Computed values

When cubic BaZrO3 in Pm-3m is calculated with DFT-r2SCAN, the lowest optical phonon at the zone centre (negative if imaginary) is 104.5 cm⁻¹, the mean electronic relative permittivity is 4.482, the long-wavelength refractive index (mean over directions) is 2.117 and the birefringence (extraordinary less ordinary index) is 0.000. When BaZrO3 (Pm-3m) is measured, the electronic permittivity is 4.